InAlO3, thin (100)-oriented layer, ca. 10 Å thick, in the ordered crystal's own setting, outermost O sites occupied by S by hybrid DFT (HSE06) -> ionization energy 7.29 eV
ordered SrMg0.5Zn0.5 (#123) by DFT (LDA) (remark: doubtful: it includes the strain energy of another functional's geometry) -> formation energy -0.10 eV per atom
CsBiSTe (#160) by hybrid DFT (HSE06) -> elastic constant C44 18.21 GPa, Poisson's ratio (Hill average) 0.275, longitudinal speed of sound in a polycrystal 3.018 km/s, transverse speed of sound in a polycrystal 1.681 km/s, elastic Debye temperature 169.6 K
MoPd2(100) (#63), 12.3 Å slab by vdW-DF3-opt1 -> density of states within about 0.2 eV of the Fermi level 1.038 states/eV per atom
Ga2Al4N3P3 (#8), Si_Ga center (4-fold site), 1-in-4 replacement by DFT (r2SCAN) -> lattice constant a 17.98 Å, lattice constant b 3.530 Å, lattice constant c 5.664 Å, mean distance from the doped site to its 2 nearest neighbours 1.770 Å, change in volume per atom -0.544 %
Al6Ge5 (#167), Sn_Ge center (6-fold site), 1-in-20 replacement by PBEsol+D3(BJ) (remark: doubtful: it includes the strain energy of another functional's geometry) -> substitution energy 0.41 eV
Fe4Pd4Ni(110) (#139), 11.4 Å slab by hybrid DFT (HSE06) -> largest spin moment on one atom 3.536 μB
Co3NiSi2 (#31) by hybrid DFT (HSE06) -> density of states within about 0.4 eV of the Fermi level 0.246 states/eV per atom, spin polarisation near the Fermi level -3.43 %, largest spin moment on one atom 1.600 μB
ordered Mg0.5Cd0.25Hg0.25Se(010) (#8), 8.6 Å slab by DFT (LDA) -> ionization energy 6.12 eV
Y2PdGe(010) (#11), 12.8 Å slab by r2SCAN+SOC -> density of states within about 0.2 eV of the Fermi level 0.323 states/eV per atom
HfZr2Se3Te3 (#156), Bi_Te center (site 3 of 3), 1-in-12 replacement by HSE06+D3(BJ) -> density of states within about 0.4 eV of the Fermi level 0.204 states/eV per atom
YGe2NbO6 (#38) by DFT-PBEsol -> hole mass (harmonic mean over directions) 0.953 m_e
In2PBi (I-42d), (110) surface, 8.9 Å film by GW (G₀W₀@r2SCAN) -> theoretical smallest direct gap 1.482 eV
ordered Hf0.5Ti0.5IrCoZn (#115) by N12 -> density of states within about 0.4 eV of the Fermi level 0.393 states/eV per atom
Nb6CP2 (C2/m), (110) surface, 12.7 Å film by HSEsol -> theoretical band gap 0.00 eV
CrAsTe(100) (#29), 9.4 Å slab by DFT-PBEsol -> ionization energy 4.80 eV